Computed values

Ca2InPN4 in Pmn21 was studied in HSE06, where its calculated direct gap Eg^dir equals 2.17 eV, its calculated band-gap energy (incl. SOC) equals 2.18 eV, its mass density equals 4.11 g cm⁻³ and its energy relative to competing phases equals 165 meV/atom.
Within r2SCAN, BiPtTe in P213 is found to have a formation enthalpy of -0.36 eV/atom.
TiCoB3 in Cmcm was studied in r2SCAN, where its average volume per atom equals 8.2 Å3/atom.
Within HSE06, CrGe2 in P6222 is found to have a calculated energy band gap of 0.00 eV.
LiSiB in F-43m was studied in r²SCAN+rVV10, where its B0 equals 122 GPa.
Within r²SCAN+rVV10, K3Ag4Te4 in Pbam is found to have a formation enthalpy of -0.62 eV/atom.
The (010) surface of TaV5C3 in C2/m was studied in r2SCAN, where its surface energy σ equals 2.83 J m-2.
SmZrF7 in P21 was studied in r2SCAN, where its formation enthalpy equals -4.22 eV/atom.
La8Ge5Bi in I-4 was studied in r2SCAN, where its magnetization M equals 0.00 μ_B/atom.
Within r2SCAN, the (221) surface of Ba3Ge5 in Cmcm is found to have a surface energy σ of 0.57 J m-2.
The (100) surface of Bi3InTa4O16 in P2 (against: CdTe) was studied in band alignment in G0W0 (on r²SCAN's bands), where its IP (G0W0) equals 6.35 eV, its depth of the G0W0 quasiparticle conduction band edge below the vacuum level equals 1.91 eV, its electron injection barrier from CdTe at the most stable face (G0W0) equals 2.58 eV, its one-shot GW hole barrier ΔEv from CdTe for the most stable surface equals 0.05 eV and its G0W0 barrier min(Φe, Φh) for injection from CdTe equals 0.05 eV.
Sc17HfB36 in R-3m was studied in r2SCAN, where its formation enthalpy equals -0.91 eV/atom.
InS in P63/mmc was studied in HSE06, where its calculated direct gap Eg^dir equals 1.69 eV and its calculated band-gap energy (incl. SOC) equals 1.69 eV. In the lab, InS (orthorhombic, Pnnm) shows a band gap of 1.9 eV. In the lab, InS (β, orthorhombic) shows a smallest direct gap of 2.58 eV.
KYMg17 in R3m was studied in r2SCAN, where its mean E_vac for a set of vacancies equals 0.99 eV.
Sr3B2S6 in C2/c was studied in G0W0 with spin-orbit coupling, where its calculated energy band gap equals 4.15 eV.
Within r²SCAN+rVV10, La3Cr2N6 in I4/mmm is found to have a calculated energy band gap of 0.00 eV.
Ni7RhGe8 in P-1 was studied in r2SCAN, where its B0 equals 153 GPa.
Within r2SCAN, the (100) surface of K3SbSeS3 in Cmc21 is found to have a surface energy σ of 0.28 J m-2.
Within derived from a search for surface states (r²SCAN), wurtzite GaN in P63mc (remark: may differ on a face or cut of like energy) is found to have a surface band gap as a percentage of the bulk gap at the semi-local level of 88 %.
Helium in an interstitial position in Ni6SiB2 in Immm was studied in r2SCAN, where its interstitial helium binding energy equals -4.06 eV, its excess volume of the cell with one added He atom over the pristine cell equals 8.1 Å^3 and its change in total magnetic moment of the cell on adding one He atom equals 0.00 μ_B.
Within PBEsol+DMFT at 600 K with no 4f levels on trivalent Ce, CeVO3 in Pnma (double counting: following, kelvin: 600) is found to have a magnetic-ion character at the poorer band edge in DMFT, set to 0 if gapless or if a wide band determines the gap of 83 %.
Within a learned potential (on structures that it relaxed and DFT didn't), melilite-type Ba2MnSi2O7 (ion: Cu, by: interstitial, directions: 1) is found to have a MLFF-predicted migration energy Em of Cu_i along the easiest route of 0.599 eV.
MgCd2ZnSe4 in I-4 was studied in a search for surface states (r²SCAN) (remark: may differ on a face or cut of like energy), where its calculated in-gap extent of unoccupied surface states below the bulk CBM equals 0.00 eV, its calculated in-gap extent of occupied surface states above the bulk VBM equals 0.00 eV and its calculated energy range of the band gap covered by surface states equals 0.00 eV.
TiFeGe2 in Pbam was studied in r2SCAN, where its formation enthalpy equals -0.35 eV/atom.
Hg3ZnS4 in I-42m was studied in r²SCAN+rVV10, where its calculated energy band gap equals 0.35 eV.
Within r2SCAN, the (311) surface of Cu8Mg4Ge4Te15S in Cm is found to have a surface energy σ of 0.39 J m-2.
Within r²SCAN+rVV10, Si2(CN2)N2 in C2 is found to have a magnetization M of 0.00 μ_B/atom.
InAsTe3 in P21/c was studied in r2SCAN, where its mass density equals 5.24 g cm⁻³, its energy relative to competing phases equals 128 meV/atom and its cohesive energy per atom equals 2.51 eV/atom.
Within r2SCAN, a neutral nitrogen monovacancy in TiMoN2 in P63/mmc is found to have a total magnetic moment change ΔM upon vacancy formation of 0.00 μ_B.
Within r²SCAN+rVV10, the (110) surface of Cd2BeTe3 in Cmc21 is found to have a surface energy σ of 0.38 J m-2.
Within r2SCAN, Ta7Nb8AuC16 in P-1 (nonmagnetic calculation) is found to have a formation enthalpy of -0.45 eV/atom.
In7AlBi8 in F-43m was studied in r²SCAN+rVV10, where its magnetization M equals 0.00 μ_B/atom.